Simulation summary

Compound & Symmetry & System & Theory & Result \\
\hline
Na2HgSiTe4 & C2, no. 5 & spin-unpolarized & r2SCAN+rVV10 & density 5.08 g/cm³; cohesive energy 2.72 eV/atom \\
L12 yttrium trialuminide & Pm-3m, no. 221 & - & DFT-r2SCAN & volume 19 Å³ per atom \\
Co2CrGa & Fm-3m, no. 225 & (110) facet & DFT-r2SCAN & work function 4.6 eV \\
Au2S (gold(I) sulfide) & Pn-3m, no. 224 & - & DD-r2SCANH with spin-orbit coupling & excess of the least direct gap over the band gap by DD-r2SCANH 0.00 eV \\
Sr2Zn3As2O2 & I4/mmm & - & DFT-r2SCAN & formation energy -1.5 eV per atom \\
Ba8BiRh7F40 & P-1, no. 2 & - & DFT-r2SCAN & magnetic moment 0.0 μB per atom \\
Cs13Nb2In6As10 & P-1, no. 2 & - & r2SCAN+rVV10 & shear modulus 9 GPa; Young's modulus 23 GPa \\
SrBe3O4 & P-62c, no. 190 & neutral vacant O site (VO), O-rich & DFT-r2SCAN & formation energy 7.2 eV \\